CdZnSi2AsP3 (P1) | r2SCAN | calculated density: 4.04 g/cm^3 | cohesive energy per atom: 3.42 eV/atom
MgHgZn2Se4 (I-42m) | r2SCAN+rVV10 | calculated density: 5.62 g/cm^3 | E_compound − E_competing phases: 29 meV atom⁻¹ | cohesive energy per atom: 2.91 eV/atom